Computed values

- 4H-SiC, Si-Sc pair (Si$_\text{C}$–Sc$_\text{Si}$), 4H polytype, charge 0, spin 1/2, on the quasi-cubic site of C and the quasi-cubic site of Si, about C3v symmetry, nucleus: Si with 3 Si at 2.17 to 2.18 Å and 1 Sc at 2.53 Å, part of the defect and with the most spin: HSE (remark: the isotropic part lacks core polarization) isotropic ²⁹Si hyperfine coupling a -133 MHz, axial ²⁹Si hyperfine coupling b (A∥ = a + 2b) -66.5 MHz